Calculated properties

Formula, Symmetry, System, Method, Result, lab value
CaSn2I6, R-3m, -, r2SCAN+rVV10, formation energy -0.96 eV/atom, -
Ag2Nb4O11, P-1, -, r²SCAN, density 5.59 g/cm³; cohesive energy 6.07 eV/atom, -
Cr2VWO8, Immm, -, PBE+U, largest atomic moment 2.43 μB; magnetisation 0.64 T; lead of parallel spins over the best other order 11 meV per magnetic atom, -
SrLa2Ti2O7, I4/mmm, -, r²SCAN, volume 13.2 Å³/atom, -
Rb2K2NiH4, I4/mmm, -, r2SCAN+rVV10, formation energy -0.13 eV/atom, -
EuTl2, P6_3/mmc, -, r²SCAN, net magnetic moment 0.00 μB/atom, -
CsAlTe3, P21/c, -, HSE, theoretical band gap 2.04 eV, -
CsYZn3Te5, R3m, -, HSE, theoretical least direct gap 1.96 eV, -
CaCdPb, P-62m, -, HSE, theoretical band gap 0.00 eV, -
Ni2CoCl6, P-31m, -, GGA-PBE, net magnetic moment 0.00 μB/atom, -
AgAl3Te5, P2_1, -, r²SCAN, net magnetic moment 0.00 μB/atom, -
Nd2Os3Si3, P4/nmm, spin-restricted, r²SCAN, density 10.49 g/cm³; states at Fermi level 0.622 per eV per atom, -
o-CsCu5S3, -, -, GGA-PBE, density 5.22 g/cm³; energy above competing phases 35 meV/atom; cohesive energy 3.44 eV/atom, -
Tl2ZnSnSe4, I-42m, -, HSEsol, theoretical band gap 0.83 eV, -
LuIrTeO6, P312, -, HSE, theoretical least direct gap 3.26 eV; density 8.87 g/cm³, -
Hf7Ti2Se, P-6m2, -, r²SCAN, density 11.30 g/cm³; energy above competing phases 64 meV/atom; cohesive energy 5.87 eV/atom; states at Fermi level 0.59 per eV per atom, -
MnAlSb2O6, P-1, -, r2SCAN+rVV10, largest atomic moment 3.20 μB; magnetisation 0.00 T; lead of parallel spins over the best other order -26.4 meV per magnetic atom, -
UO2, Cmce, -, r2SCAN+U, bulk modulus 198 GPa, UO2 (Fm-3m): bulk modulus 207 GPa (energy-dispersive high-pressure XRD)
TlPF6, R-3, -, r²SCAN, formation energy -2.71 eV/atom, -
Ag7ZrF15, Cm, -, r²SCAN, volume 14.3 Å³/atom, -
Na3Mn2Co2P4, I4mm, -, r²SCAN, largest atomic moment 3.51 μB; magnetisation 0.09 T; size of the spin polarisation at Fermi level 2 %; lead of parallel spins over the best other order -181 meV per magnetic atom, -
BaCu2Mn2S4, P2/m, -, r²SCAN, volume 22.0 Å³/atom, -
ThFe2B2, I4/mmm, -, r²SCAN, density 9.32 g/cm³; cohesive energy 5.81 eV/atom; states at Fermi level 0.463 per eV per atom, -
LuZrTaO6, Pmn2_1, -, r²SCAN, density 8.66 g/cm³; energy above competing phases 83 meV/atom; cohesive energy 7.41 eV/atom, -